Calculated properties

* H interstitial in amorphous In-Sn-Zn-O (In:Sn:Zn = 4:1:1), 150-atom supercell, sample 3, E_F at the CBM, referenced to ½H2: r²SCAN (remark: a learned potential made the glass; the activation energy is too high, to judge by measurements on In-Ga-Zn oxides) ΔE_f(min) + ΔE_m(long-range) for charge state +1 -0.53 eV
* H_i in amorphous InGaZnO4 with a low mass density of 4.75 g/cm³, 168-atom supercell, sample 3, E_F at the CBM, referenced to ½H2: HSE06 (relaxed in HSE06) (remark: a learned potential made the glass; the activation energy is too high, to judge by measurements) ΔE_f(min) + ΔE_m(long-range) for charge state +1 0.52 eV
* interstitial hydrogen in amorphous indium tin oxide (In:Sn = 9:1), 153-atom supercell, sample 3, E_F at the CBM, referenced to ½H2: r²SCAN (remark: a learned potential made the glass; the activation energy is too high, to judge by measurements on In-Ga-Zn oxides) ΔE_f(min) + ΔE_m(long-range) for charge state +1 -0.31 eV
* interstitial hydrogen in amorphous indium magnesium oxide (In:Mg = 5:1), 145-atom supercell, sample 3, E_F at the CBM, referenced to ½H2: HSE06 (remark: a learned potential made the glass; the activation energy is too high, to judge by measurements on In-Ga-Zn oxides) ΔE_f(min) + ΔE_m(long-range) for charge state +1 -0.07 eV